DFT results

tetragonal ordered YAs0.5P0.5 (space group No. 123) was studied in DFT-PBEsol, where its theoretical density equals 5.148 g/cc, its mean nearest-neighbor separation equals 2.839 Å, its mean bond length at the As site for 6-fold coordination equals 2.839 Å and its mean bond length at the P site for 6-fold coordination equals 2.839 Å.
Within DFT (LDA), tetragonal B2NP (space group No. 115) (-0.5% uniaxial deformation along [001]) is found to have a calculated lowest direct bandgap of 0.410 eV.
cubic boron monoarsenide (space group No. 216) was studied in DFT-HSE06, where its calculated VBM–CBM gap equals 1.91 eV. In experiments on it, the band gap is 1.82 eV (zincblende).
Within DFT-PBE, cubic Zn4TeO3 (space group No. 215) is found to have a volume per atom of 15.7 Å^3/atom.